Sr5MgZn2 (space group I4/mcm) / r²SCAN / ω_p 1.70 eV / v_F,rms 2.10 ×10⁵ m/s / figure of merit ρ_0λ 38.8 ×10⁻¹⁶ Ω m² / plasma frequency along the direction where it is lowest 1.45 eV / ħω_p (max) 1.81 eV / product of resistivity and electron mean free path along the most favourable axis 34.7 ×10⁻¹⁶ Ω m²